Simulation summary

formula  symmetry  theory  result
TiNb₅Ru₁₀B₄  P4/m  r²SCAN  electrons per atom (filled shells, B 2p) 2.4; band centre from the Fermi level (filled shells, B 2p) -4.60 eV
CaPd₆Au₅  Immm  r²SCAN  formation energy -0.28 eV/atom
Sr₃Sc₂O₅Cl₂  I4/mmm  r²SCAN  electrons per atom (filled shells, Sc 3d) 1.3; band centre from the valence band top (filled shells, Sc 3d) -2.34 eV; electrons per atom (filled shells, O 2p) 5.1; band centre from the valence band top (filled shells, O 2p) -1.70 eV; electrons per atom (filled shells, Cl 3p) 5.7; band centre from the valence band top (filled shells, Cl 3p) -2.94 eV
Mg2IrGa3  R-3m  r²SCAN  width of hyperbolic range 0.00 eV; mean interband ε2 from 800 to 2500 nm 29
NbRhGa  P6̄2m  r²SCAN  formation energy -0.60 eV/atom
Ni₂RuRh  I4̄m2  r²SCAN  states at the Fermi level per eV per atom of its element (Ni 3d) 0.89; states at the Fermi level per eV per atom of its element (Ru 4d) 1.15; states at the Fermi level per eV per atom of its element (Rh 4d) 0.74
TlBeMnTe3  Cmcm  r²SCAN+rVV10  plasma frequency 2.14 eV; rms Fermi velocity 3.60 ×10⁵ m/s; resistivity times mean free path 43.3 ×10⁻¹⁶ Ω m²; lowest plasma frequency 1.73 eV; highest plasma frequency 2.38 eV; resistivity times mean free path along best axis 33.5 ×10⁻¹⁶ Ω m²
La4HfN5  I4  r²SCAN  interband ε2 (3 eV) 3.9; interband ε2 (5 eV) 7.7